Hole-type charge carriers in AgVF$_6$ [P4$_2$/mcm] was studied in HSE06+SOC, where its S at carrier concentration 1e+18 cm⁻³ and T = 900 K equals 844 μV/K, its S at carrier concentration 1e+19 cm⁻³ and T = 900 K equals 646 μV/K, its S at carrier concentration 1e+20 cm⁻³ and T = 900 K equals 447 μV/K and its S at carrier concentration 1e+21 cm⁻³ and T = 900 K equals 249 μV/K. Hole-type charge carriers in Sr$_2$TaN$_3$ [C2/c] was studied in r2SCAN+SOC, where its S at carrier concentration 1e+18 cm⁻³ and T = 900 K equals 793 μV/K, its S at carrier concentration 1e+19 cm⁻³ and T = 900 K equals 595 μV/K, its S at carrier concentration 1e+20 cm⁻³ and T = 900 K equals 397 μV/K and its S at carrier concentration 1e+21 cm⁻³ and T = 900 K equals 201 μV/K. Within r2SCAN+SOC, electron carriers in Na$_2$SrMg(PO$_4$)$_2$ [C2/c] is found to have a S at carrier concentration 1e+18 cm⁻³ and T = 900 K of -541 μV/K, a S at carrier concentration 1e+19 cm⁻³ and T = 900 K of -344 μV/K and a S at carrier concentration 1e+20 cm⁻³ and T = 900 K of -162 μV/K. Electron carriers in antiferrodistortive SrTiO$_3$ was studied in r2SCAN+SOC, where its S at carrier concentration 1e+18 cm⁻³ and T = 900 K equals -762 μV/K, its S at carrier concentration 1e+19 cm⁻³ and T = 900 K equals -563 μV/K, its S at carrier concentration 1e+20 cm⁻³ and T = 900 K equals -366 μV/K and its S at carrier concentration 1e+21 cm⁻³ and T = 900 K equals -177 μV/K. Within HSE06+SOC, electron carriers in TlAgSe [Pnma] is found to have a S at carrier concentration 1e+18 cm⁻³ and T = 900 K of -563 μV/K, a S at carrier concentration 1e+19 cm⁻³ and T = 900 K of -406 μV/K, a S at carrier concentration 1e+20 cm⁻³ and T = 900 K of -225 μV/K and a S at carrier concentration 1e+21 cm⁻³ and T = 900 K of -100 μV/K. Within HSE06+SOC, electron carriers in Li$_2$B$_{10}$H$_{10}$ [P6$_4$22] is found to have a S at carrier concentration 1e+18 cm⁻³ and T = 900 K of -754 μV/K, a S at carrier concentration 1e+19 cm⁻³ and T = 900 K of -556 μV/K, a S at carrier concentration 1e+20 cm⁻³ and T = 900 K of -357 μV/K and a S at carrier concentration 1e+21 cm⁻³ and T = 900 K of -161 μV/K. Within HSE06+SOC, electron carriers in molybdenite (MoS$_2$) [P6$_3$/mmc] is found to have a S at carrier concentration 1e+18 cm⁻³ and T = 900 K of -736 μV/K, a S at carrier concentration 1e+19 cm⁻³ and T = 900 K of -539 μV/K, a S at carrier concentration 1e+20 cm⁻³ and T = 900 K of -343 μV/K and a S at carrier concentration 1e+21 cm⁻³ and T = 900 K of -162 μV/K. Hole-type charge carriers in gray tin (Sn) was studied in r2SCAN+SOC (remark: The undoped crystal's own electrons and holes change the coefficient by 10 μV/K or more up to 10¹⁹ per cm³ at 300 K, up to 10²⁰ at 600 K and up to 10²⁰ at 900 K, and the second set's often at heavier doping and lower temperature too. Those values, of which some even have their sign reversed, hang on the overlap, and on giving electrons and holes the same relaxation time. r2SCAN can close a real gap. HSE06 gives these bands no gap), where its S at carrier concentration 1e+18 cm⁻³ and T = 900 K equals -92 μV/K, its S at carrier concentration 1e+19 cm⁻³ and T = 900 K equals -85 μV/K, its S at carrier concentration 1e+20 cm⁻³ and T = 900 K equals 7 μV/K and its S at carrier concentration 1e+21 cm⁻³ and T = 900 K equals 70 μV/K. Mobile holes (h⁺) in beta1-ThK2F6 was studied in r2SCAN+SOC (remark: The holes are so heavy that they may hop rather than move in bands, which the calculation assumes), where its S at carrier concentration 1e+18 cm⁻³ and T = 900 K equals 897 μV/K, its S at carrier concentration 1e+19 cm⁻³ and T = 900 K equals 699 μV/K, its S at carrier concentration 1e+20 cm⁻³ and T = 900 K equals 501 μV/K and its S at carrier concentration 1e+21 cm⁻³ and T = 900 K equals 304 μV/K. Within r2SCAN+SOC, hole-type charge carriers in rock-salt AgF [Fm$\bar{3}$m] (remark: The undoped crystal's own electrons and holes change the coefficient by 10 μV/K or more up to 10²¹ per cm³ at 300 K, up to 10²¹ at 600 K and up to 10²¹ at 900 K, and the second set's often at heavier doping and lower temperature too. Those values hang on the overlap, and on giving electrons and holes the same relaxation time. r2SCAN can close a real gap. HSE06 gives these bands a gap of 1.31 eV) is found to have a S at carrier concentration 1e+18 cm⁻³ and T = 900 K of 11 μV/K, a S at carrier concentration 1e+19 cm⁻³ and T = 900 K of 13 μV/K, a S at carrier concentration 1e+20 cm⁻³ and T = 900 K of 33 μV/K and a S at carrier concentration 1e+21 cm⁻³ and T = 900 K of 162 μV/K. Within HSE06+SOC, electron carriers in CdC$_5$ONH$_5$Cl$_2$ [C2/c] is found to have a S at carrier concentration 1e+18 cm⁻³ and T = 900 K of -749 μV/K, a S at carrier concentration 1e+19 cm⁻³ and T = 900 K of -550 μV/K, a S at carrier concentration 1e+20 cm⁻³ and T = 900 K of -351 μV/K and a S at carrier concentration 1e+21 cm⁻³ and T = 900 K of -143 μV/K. Within HSE06+SOC, hole-type charge carriers in SbO(AsO$_4$) [C2/c] is found to have a S at carrier concentration 1e+18 cm⁻³ and T = 900 K of 840 μV/K, a S at carrier concentration 1e+19 cm⁻³ and T = 900 K of 642 μV/K, a S at carrier concentration 1e+20 cm⁻³ and T = 900 K of 444 μV/K and a S at carrier concentration 1e+21 cm⁻³ and T = 900 K of 246 μV/K. Within r2SCAN+SOC, electron carriers in K$_5$Te$_3$ [I4/m] (remark: The undoped crystal's own electrons and holes change the coefficient by 10 μV/K or more up to 10¹⁸ per cm³ at 300 K, up to 10¹⁹ at 600 K and up to 10²⁰ at 900 K, and the second set's often at heavier doping and lower temperature too. Those values hang on the gap, and on giving electrons and holes the same relaxation time. r2SCAN usually makes a gap too narrow. HSE06 gives these bands a gap of 0.75 eV) is found to have a S at carrier concentration 1e+18 cm⁻³ and T = 900 K of -210 μV/K, a S at carrier concentration 1e+19 cm⁻³ and T = 900 K of -207 μV/K and a S at carrier concentration 1e+20 cm⁻³ and T = 900 K of -166 μV/K. Within HSE06+SOC, hole-type charge carriers in Cs$_2$S$_3$ [Cmc2$_1$] (remark: The holes are so heavy that they may hop rather than move in bands, which the calculation assumes) is found to have a S at carrier concentration 1e+18 cm⁻³ and T = 900 K of 787 μV/K, a S at carrier concentration 1e+19 cm⁻³ and T = 900 K of 589 μV/K, a S at carrier concentration 1e+20 cm⁻³ and T = 900 K of 390 μV/K and a S at carrier concentration 1e+21 cm⁻³ and T = 900 K of 188 μV/K. Electron carriers in MgIn$_2$Se$_4$ [R$\bar{3}$m] was studied in HSE06+SOC, where its S at carrier concentration 1e+18 cm⁻³ and T = 900 K equals -394 μV/K, its S at carrier concentration 1e+19 cm⁻³ and T = 900 K equals -206 μV/K and its S at carrier concentration 1e+20 cm⁻³ and T = 900 K equals -71 μV/K. Within HSE06+SOC, electrons in antiperovskite Ca3SnO [Pm-3m] is found to have a S at carrier concentration 1e+18 cm⁻³ and T = 900 K of -26 μV/K, a S at carrier concentration 1e+19 cm⁻³ and T = 900 K of -191 μV/K and a S at carrier concentration 1e+20 cm⁻³ and T = 900 K of -136 μV/K.